r2SCAN+rVV10//rev-vdW-DF2 gives the reaction BOC(CF3)(CHC(CF3)(O))* → hfac* + B* on Rh(100) (hfac: hexafluoroacetylacetonate) (remark: not checked against measurements) a reaction energy (each species adsorbed separately) of 0.06 eV. rev-vdW-DF2 gives the TiSi2(131) surface step CH3CH(CH3)O(ad) → CH3C(CH3)O(ad) + H(ad) (Strukturbericht C54, Si/Ti-terminated, cell edges a < b < c) (remark: not checked against measurements) a reaction energy (each species adsorbed separately) of 0.44 eV. r2SCAN+rVV10//rev-vdW-DF2 gives CH3OH* to CH3* + OH* conversion on a chd-precovered Ru(0001) surface (1.9 chd per nm²) (1.59 nm² cell, chd: 1,3-cyclohexadiene) (remark: not checked against measurements) a reaction energy (each species adsorbed separately) of -1.10 eV. rev-vdW-DF2//r2SCAN+rVV10 predicts that the reaction O-Ti(C5H5)(NMe2)2* + O3 → O-Ti(NMe2)2(C5H5O3)* (oxidant's insertion; following O-H* + TiCp(NMe2)3 → O-Ti(C5H5)(NMe2)2* + HNMe2; the grafted Ti is bonded to one O of the surface) on α-cristobalite SiO2(101) with 4.9 single Si-OH groups per nm² (surface cell area 1.63 nm²) (remark: not checked against measurements) has a reaction energy (from the separated reactants to the product) of -0.81 eV and a reaction energy (from the separated reactants to the product, at the best site found) of -0.93 eV. r2SCAN+rVV10//rev-vdW-DF2 gives the ALD surface step TiCl* + H* → Ti* + HCl* on the Si/Ti-terminated Ti5Si3(0001) slab (remark: this method puts whole depositions too far uphill; run without spin, with rev-vdW-DF2's change with spin added; the program warned about an electronic state) a reaction energy (each species adsorbed separately) of 3.50 eV. r2SCAN+rVV10//rev-vdW-DF2 predicts that the reaction Ir(EtCp)(cod)* + O* → Ir(cyclo[CH2CH2CHCHCH2CHCHCH])(EtCp)* + OH* on Ir(100) (cod: 1,5-cyclooctadiene) (remark: this method puts whole depositions too far uphill; an adsorbate's ring lies on the surface, and has nearly left its metal) has a reaction energy (each species adsorbed separately) of -3.54 eV. r2SCAN+rVV10//rev-vdW-DF2 predicts that CuI* → Cu* + I*, θ-CuAl2(001), Al-terminated, 3.4 CH3CH(CH2)CH3·nm⁻² pre-adsorbed (1.46 nm² surface supercell) (remark: this method puts whole depositions too far uphill; the surface itself rearranges) has a reaction energy (each species adsorbed separately) of -0.30 eV. r2SCAN+rVV10//rev-vdW-DF2 gives the reaction CH3OH* + Cl* → CH3O* + HCl* on Mo(110) precovered with 8.9 Cl per nm² (1.12 nm² cell) (remark: not checked against measurements; the layer rearranges into a higher form than its reference, and a lower one may exist) a reaction energy (each species adsorbed separately) of -0.13 eV. rev-vdW-DF2 predicts that the reaction PCH3* → CH3* + P* on Cu(111) (remark: not checked against measurements) has a reaction energy (each species adsorbed separately) of 0.66 eV. RPBE//rev-vdW-DF2 gives the reaction MoOI2* → MoI2* + O* on Mo/Si-terminated tetragonal MoSi2(110) (remark: this method puts whole depositions too far uphill) a reaction energy (each species adsorbed separately) of 0.29 eV. r2SCAN+rVV10//rev-vdW-DF2 predicts that the reaction AlCl* + H* → Al* + HCl* on Al-terminated D023-ZrAl3(110) (remark: this method puts whole depositions too far uphill) has a reaction energy (each species adsorbed separately) of 1.69 eV. RPBE//rev-vdW-DF2 predicts that the reaction CHOH* → HCO* + H* on Al-terminated Ni2Al3(10-11) (remark: not checked against measurements) has a reaction energy (each species adsorbed separately) of -1.31 eV. r2SCAN+rVV10//rev-vdW-DF2 predicts that the elementary step *Hf(NH2)Cl2 → *Hf(HCl)(NH)Cl on the Hf/N-terminated (100) surface of HfN (remark: this method puts whole depositions too far uphill) has a reaction energy (each species adsorbed separately) of 2.33 eV. RPBE//rev-vdW-DF2 predicts that the reaction Sc(N(CH3)2)3* → Sc(N(CH3)2)2* + N(CH3)2* on Sc/Si-terminated ScSi(010) (axes c < a < b) (remark: this method puts whole depositions too far uphill) has a reaction energy (each species adsorbed separately) of 0.58 eV. rev-vdW-DF2 on r2SCAN+rVV10 geometries gives the reaction Ca-O + NH3 → Ca-NH2 + H-O of one molecule with one Ca-O bond in amorphous-phase CaMgSi2O6 (calcium–oxygen bond of 2.36 Å taken as representative, attacked calcium with 6 O neighbours, leaving oxygen bonded to 1 Si, 1 Mg and 1 Ca at 104° and 129° to the bond) (remark: the same calculation in r2SCAN+rVV10 missed its lab check on reaction energies; a learned potential made the glass; other bonds change too; the search is unsure in glasses with a metal; the attacked bond doesn't fully break) a reaction energy (from the free gas and the empty glass, negative if favourable) of 1.87 eV. RPBE//r2SCAN+rVV10 gives the etch step (*Ge)(*Si)(*SiF)GeF + F2(g) → (*Ge)(*SiF)GeF2 + *SiF (F2 breaking the Ge-Si back bond) on (100) surface of Si0.5Ge0.5 in the 2×1 reconstruction with one F at each end of every dimer (at the reacting Ge, whose initial neighbours F, Si, Si and Ge sit at 1.75, 2.40, 2.47 and 2.44 Å, with cleavage of the 2.40 Å bond, lateral cell area 1.22 nm²) (remark: not checked against measurements; one random arrangement of the alloy) a reaction energy (from the separated reactants to the product) of -5.50 eV.